Calculated properties

Q: What does RPA@r²SCAN give for NiTi [R-3m, no. 166]?
A: The structural energy difference relative to the P4/nmm form is 205.2 meV/atom.